1. HfMoAs in P6̄2m, no. 189, (101̄0) surface plane, 18.3 Å thin film: r2SCAN meta-GGA surface energy 2.12 J/m²
2. LaIrPtSi₂ in P4/nmm, no. 129, (100) surface plane, 8.4 Å thin film: mBEEF (remark: doubtful: it includes the strain energy of another functional's geometry) surface energy 1.58 J/m²
3. Sc₂PBi in P6₃/mmc, no. 194, (112̄0) surface plane, 9.4 Å thin film: r2SCAN+SOC (remark: doubtful: it includes the strain energy of another functional's geometry) surface energy 1.17 J/m²
4. TiCo5 in Cmmm, (100) surface, 5.2 Å film: DFT (PBEsol) (remark: doubtful) surface energy 3.01 J/m²
5. YZnAsO in R-3m, (11-20) surface, 3.9 Å film: r2SCAN+D3(BJ)-ATM surface energy 0.98 J/m²
6. Pt₂Ni₃Al₅ in P2/m, no. 10, (110) surface plane, 5.4 Å thin film: r2SCAN meta-GGA surface energy 1.91 J/m²
7. Fe₃CoNi₆ in P2₁/m, no. 11, (010) surface plane, 4.0 Å thin film: PET-OMat-S (machine-learned potential) surface energy 2.03 J/m²
8. TiCoAs in Pnma, no. 62, (010) surface plane, 3.7 Å thin film: r2SCAN meta-GGA surface energy 1.92 J/m²
9. InRhO₃ in Pnma, no. 62, (100) surface plane, 10.8 Å thin film: DFT (PBEsol) surface energy 1.57 J/m²
10. Y2RhSn in P21/m, (100) surface, 11.6 Å film: r2SCAN meta-GGA surface energy 1.08 J/m²
11. Co₂Ni in I4/mmm, no. 139, (100) surface plane, 3.7 Å thin film: r2SCAN meta-GGA surface energy 2.53 J/m²
12. Zr₃GeO in Cmcm, no. 63, (100) surface plane, 3.5 Å thin film: DFT-LDA (remark: doubtful: it includes the strain energy of another functional's geometry) surface energy 1.98 J/m²
13. MgCd2S3 in P-3m1, (10-10) surface, 13.1 Å film: DFT (PBEsol) surface energy 0.99 J/m²
14. MgSc4PdCu2 in R-3m, (11-20) surface, 4.7 Å film: DFT-LDA (remark: doubtful: it includes the strain energy of another functional's geometry) surface energy 1.46 J/m²
15. Co₃PtCu₃ in R3m, no. 160, (112̄0) surface plane, 5.1 Å thin film: vdW-DF2 (remark: doubtful: it includes the strain energy of another functional's geometry) surface energy 1.21 J/m²
16. ZnBr₂ in I4̄2d, no. 122, (110) surface plane, 8.2 Å thin film: SOGGA (remark: doubtful: it includes the strain energy of another functional's geometry) surface energy 0.23 J/m²
17. La₃Ta₂N₆ in I4/mmm, no. 139, (101) surface plane, 4.0 Å thin film: PET-MAD-S 1.6 (machine-learned potential) surface energy 1.15 J/m²
18. Ta₃Ru in Fm3̄m, no. 225, (110) surface plane, 4.5 Å thin film: DFT (PBEsol) surface energy 2.69 J/m²
19. Cd₃STe₂ in P3m1, no. 156, (112̄0) surface plane, 11.1 Å thin film: WC (remark: doubtful: it includes the strain energy of another functional's geometry) surface energy 0.28 J/m²
20. TaRh₂ in Pnma, no. 62, (001) surface plane, 12.3 Å thin film: DFT (PBEsol) surface energy 2.53 J/m²
21. Ti₆GaC in R3̄, no. 148, (112̄0) surface plane, 7.7 Å thin film: r2SCAN meta-GGA surface energy 2.16 J/m²
22. CaZnGe in P6̄m2, no. 187, (112̄0) surface plane, 8.4 Å thin film: r2SCAN meta-GGA (remark: doubtful: it includes the strain energy of another functional's geometry) surface energy 1.13 J/m²
23. IrRhZnSn in F-43m, (110) surface, 6.6 Å film: MACE-MPA-0 (machine-learned potential) surface energy 1.19 J/m²
24. ordered Ba₂.₅Ca₀.₅Mg₂ in P4/mmm, no. 123, (101) surface plane, 12.7 Å thin film: DFT (PBEsol) surface energy 0.53 J/m²